Simulation summary

C diffusion along the Σ17 (530)[001] symmetric tilt grain boundary in bcc Mo was studied in DFT-r2SCAN (remark: this method missed its lab check), where its energy of the substitutional C above the most stable state of C there equals 1.60 eV and its energy of the interstitial C above the most stable state of C there equals 0.00 eV. Within r2SCAN+rVV10, the reaction O(surface) + 1/2 S2(g) → S(surface) + 1/2 O2(g) on initially bare α-quartz SiO2(0001), closed by siloxane bridges, after replacing 2.8 O per nm² by S (1.44 nm² cell) (remark: not checked against measurements) is found to have a mean reaction energy (from zero up to this coverage) of 3.13 eV. monoclinic (P21/c) ZrO2 with Zn on 6.25% of the cation sites and W on 6.25% of the cation sites (stress-free, one quasi-random Zr28Zn2W2O64 cell) was studied in DFT-r2SCAN (remark: not checked against measurements), where its mean optical permittivity equals 4.96. Within r2SCAN+rVV10, initially bare GaN(10-10), after adsorbing 18.3 H per nm² (0.99 nm² cell) (remark: a rebuilt layer, which a real surface needn't reach) is found to have a mean Bader charge (added H bonded to 1 N) of 0.38 e and a mean H-N bond length (added H bonded to 1 N) of 1.022 Å. Dissolved Sc in osmium (P63/mmc) was studied in DFT-r2SCAN (remark: this method missed its lab check on differences between solutes), where its equilibrium activation energy of diffusion by vacancies, from its most stable site equals 6.02 eV. Within ωB97M-V/SMD//B3LYP-D4, the oxidative attack of HO2⁻ on the Si–Si bond of the Si(SiH3)(OH)2–SiH3 cluster model of Si in water (+1 explicit H2O, [etchant] = 1 M, multi-step oxidation mechanism) (remark: this method missed its lab check; no saddle was found, so a constrained structure stands in for it; with so few waters the separated reactants lie too high, so the etchant seems too reactive) is found to have a Gibbs energy of the first transition state relative to the separated reactants (Si-O forms, 25 °C) of 12.1 kJ/mol. The reaction SiH2Cl2(g) → SiHCl2* + H* (dissociative adsorption) at the two atoms of one dimer (bare Si and bare Si) on clean Si(001)-2×1 (2.36 nm² cell) was studied in rev-vdW-DF2//r2SCAN+rVV10 (remark: not checked against measurements), where its adsorption energy before reaction (negative if bound) equals -0.49 eV. the Si–O bond-breaking step in the wet etching of SiO2 (modeled by the Si(OSiH3)2(OH)-OH cluster) by aqueous HO2⁻ with retention of the etchant's O–O bond (3 extra explicit H2O, [etchant] = 1 M, associative pathway) was studied in PBE0-D3(BJ)/SMD//B3LYP-D4 (remark: this method missed its lab check; the change with temperature is unreliable), where its log10 of the Eyring rate per bond in s⁻¹ (80 °C, 1 mol/L of etchant) equals 1.7. one Cs atom on free-standing monolayer 1T-PtSe2 with one Pt vacancy was studied in HSE06+rVV10 on r2SCAN+rVV10 geometries (remark: not checked against measurements), where its barrier to pass through the sheet from where it lands (from above) equals 2.33 eV and its barrier to pass through the sheet from where it lands (from below) equals 2.58 eV. Within DFT-r2SCAN, W substituting for Sc at the coincidence interface of Al3Sc(111) with O-terminated α-quartz SiO2(0001) (most stable site, one solute atom per 0.87 nm², matched at 3:4 surface cells, rotated by 30°, SiO2 strained by 1.7% and 1.7%) (remark: an idealized interface, with no sites tried inside the SiO2; the partner has distorted; a lower structure may exist) is found to have a shortest W-Al distance from the solute of 2.70 Å and a Voronoi volume of the W solute of 15.9 Å³. An In atom (bonded to 5 O; to 6 O without the defect; 2.27 Å from the defect) at an O vacancy (charge 0; the missing O was bonded to 4 In; nearest metals In at 1.9 Å, In at 2.2 Å, In at 2.3 Å, In at 2.7 Å and In at 3.9 Å) in amorphous In-Ga-Zn oxide (In:Ga:Zn = 4:1:1) was studied in DFT-r2SCAN (remark: such values missed their lab check, which had only other elements; a learned potential made the glass), where its quadrupole coupling C_Q of ¹¹⁵In equals 338 MHz and its field-gradient asymmetry η equals 0.28. Within binary-encounter-Bethe (BEB) theory on G0W0 levels//ωB97X-D3(BJ), gaseous RuMeCl3 (name: trichloro(methyl)ruthenium) (remark: not checked against measurements; a ground state's spin is unsure) is found to have a total electron-impact ionization cross section at 10 eV of 0.110 Å², a total electron-impact ionization cross section at 12 eV of 0.596 Å², a total electron-impact ionization cross section at 15 eV of 2.97 Å², a total electron-impact ionization cross section at 20 eV of 7.58 Å², a total electron-impact ionization cross section at 30 eV of 13.6 Å² and a total electron-impact ionization cross section at 50 eV of 18.3 Å².